DFT-r2SCAN run on SrLa2RhO6 in P21/c, No. 14 finished: volume per atom = 14.5 Å3/atom
r2SCAN+U+rVV10 run on Na3Mn2Cl8 in C2/m, No. 12 finished: calculated E_gap = 0.00 eV
DFT-HSE06 run on FeRhSe2 in P-4m2, No. 115 finished: calculated E_gap = 0.00 eV
r2SCAN+rVV10 run on MnGa2Se4 in P-42m, No. 111 finished: stiffness coefficient c11 = 69.1 GPa, stiffness coefficient c12 = 48.3 GPa, stiffness coefficient c13 = 31.5 GPa, stiffness coefficient c33 = 60.5 GPa, stiffness coefficient c44 = 25.5 GPa, stiffness coefficient c66 = 44.0 GPa
r2SCAN+rVV10 run on Rb3NpSn2Te6 in C2/m finished: average QTAIM atomic volume of Rb = 30.3 Å3, average QTAIM atomic volume of Np = 22.7 Å3, average QTAIM atomic volume of Sn = 25.0 Å3, average QTAIM atomic volume of Te = 47.8 Å3
DFT-r2SCAN run on Y2AuSn2 in C2/m, No. 12, 119Sn Mössbauer effect finished: average Mössbauer isomer shift (IS) referenced to CaSnO3 or SnO2 = 1.81 mm/s
DFT-r2SCAN run on KNi2Se3 in R-3m, No. 166 finished: electron effective mass for density of states calculations = 0.82 m_e, electron effective density of states (Nc) at room temperature = 1.9e+19 cm⁻³, ΔE to next CB = 0.30 eV, m_h = 1.6 m_e, m_h* (DOS) = 6.6 m_e, N_v at room temperature = 4.3e+20 cm⁻³
DFT-r2SCAN run on Na3PS4 in I-43m, No. 217 finished: VB1–VB2 splitting = 0.00 eV
r2SCAN+rVV10 run on C7H9AuN4S2 in P-1, No. 2 finished: hole effective mass along a = 0.27 m_e, effective mass of holes at 2° to the b-axis = 2.3 m_e
r2SCAN+U run on AgMnVO4 in Pnma, No. 62 finished: volume per atom = 12.5 Å3/atom
r2SCAN+U run on CaLaFeVO6 in Pc, No. 7 finished: band gap pressure coefficient = -9.7 meV/GPa, calculated derivative of the band gap with respect to ln V = 1.78 eV, calculated direct band gap deformation potential ∂E_g,dir/∂ln V = 1.70 eV, volume dependence of the magnetic moment, ∂ln m/∂ln V = 0.14, bulk modulus of elasticity = 183 GPa
DFT-r2SCAN run on Ni2RuGa3 in P4/mmm finished: bare plasma frequency ω_pl = 5.36 eV, root mean square (RMS) electron velocity on the Fermi surface = 6.45 ×10⁵ m/s, figure of merit ρ_0λ = 11.4 ×10⁻¹⁶ Ω m², lowest free-carrier plasma energy = 3.84 eV, largest principal plasma frequency = 5.97 eV, ρ × λ (best axis) = 8.94 ×10⁻¹⁶ Ω m²
DFT-r2SCAN run on Ti6C2ON3 in C2/m, No. 12 finished: stiffness coefficient c46 = 11.6 GPa
DFT-r2SCAN run on SrMg2Au2 in I4/mmm, No. 139 finished: bare plasma frequency ω_pl = 5.49 eV, root mean square (RMS) electron velocity on the Fermi surface = 7.28 ×10⁵ m/s, figure of merit ρ_0λ = 13.5 ×10⁻¹⁶ Ω m², lowest free-carrier plasma energy = 5.30 eV, largest principal plasma frequency = 5.58 eV, ρ × λ (best axis) = 12.4 ×10⁻¹⁶ Ω m²
DFT-r2SCAN run on Cu5Zn5Ga2 in R-3m finished: Cu 3d PDOS at E_F (states/eV/Cu atom) = 0.064, Zn 3d PDOS at E_F (states/eV/Zn atom) = 0.007, Ga 4s PDOS at E_F (states/eV/Ga atom) = 0.043, Ga 4p PDOS at E_F (states/eV/Ga atom) = 0.39
DFT-r2SCAN run on Sc2Co3Ir in R-3m, No. 166 finished: L* = 81, color coordinate a* = 0.00, CIELAB b* (+ yellow, − blue) = 0.00, chroma C* = 1
DFT-r2SCAN run on Fe3RhPt4 in Pmma, No. 51 finished: electronic density of states at the Fermi level N(E_F) = 0.61 per eV per atom
DFT-r2SCAN run on Cr2GaC in P63/mmc finished: average QTAIM atomic volume of Cr = 9.8 Å3, average QTAIM atomic volume of Ga = 17.8 Å3, average QTAIM atomic volume of C = 10.1 Å3
r2SCAN + spin-orbit coupling run on CuInZrS3 in Cmcm, No. 63 finished: r2SCAN+SOC band gap = 0.69 eV
DFT-r2SCAN run on Ba2Ag3Zn2 in Cmcm finished: L* = 85, color coordinate a* = -3, CIELAB b* (+ yellow, − blue) = 8, chroma C* = 8
DFT-r2SCAN run on VGeSi in P3212, No. 153 finished: electronic density of states at the Fermi level N(E_F) = 0.44 per eV per atom
r2SCAN+rVV10 run on C14H8ClCuN5O4 in Cc finished: saturation magnetic polarisation J_s = 0.033 T
r2SCAN+rVV10 run on PtInTe4 in C2/m, No. 12 finished: average QTAIM charge of Pt = -0.39 e, average QTAIM charge of In = 0.76 e, average QTAIM charge of Te = -0.09 e
DFT-r2SCAN run on TiVC in I-42d, No. 122 finished: bare conduction-electron plasma energy E_p = 2.85 eV, minimum Drude plasma frequency over polarization directions = 2.51 eV, lowest plasmon energy = 15.77 eV, solar absorptance of an opaque sample = 45 %, luminous transmittance T_lum for a 10 nm thin film = 24 %, hyperbolic bandwidth = 0.00 eV